Simulation summary

Crystal & System & Method & Remark & Base-10 logarithm of the forward reaction rate constant in s⁻¹ at 200 °C & Base-10 logarithm of the forward reaction rate constant in s⁻¹ at 300 °C & Base-10 logarithm of the forward reaction rate constant in s⁻¹ at 400 °C & log10 kb (s⁻¹ per site, unit coverages) at 300 °C \\
\hline
SiFCH3* → SiCH3* + F* on the Mo/Si-terminated (110) surface of tetragonal MoSi2 & - & harmonic transition-state theory on optB88-vdW//rev-vdW-DF2 & the same calculation in rev-vdW-DF2 missed its lab check on barriers & 6.8 & 7.8 & 8.4 & 8.3 \\
BH3(a) → BH2(a) + H(a) on the Ru(0001) surface with a preadsorbed oxygen density of 11.8 atoms/nm² & simulation cell of 1.02 nm² in the surface plane & harmonic transition-state theory on r2SCAN+rVV10//rev-vdW-DF2 & the same calculation in rev-vdW-DF2 missed its lab check on clean surfaces' barriers & 12.3 & 12.5 & 12.6 & 11.6 \\